| formula | case | theory | remark | Bader charge on Al in the ground state [e] | Bader atomic charge q(Al) in the core-hole final state, hole charge counted [e] |
|---|---|---|---|---|---|
| a-Al<sub>2</sub>O<sub>3</sub> with F coverage of 7.2 nm⁻² | surface Al atom (bonded to F and 4 O, and to N of the adsorbate; 1.7 Å below the adsorbate-free surface's top heavy atom) beside intact adsorbed HNMe2, adsorbed at a surface density of 0.90 × 10¹⁴ per cm² | r²SCAN on r²SCAN+rVV10 geometries | one small patch, and a learned potential made the glass; the surface is metastable, as it has a lower form | 2.51 | 2.93 |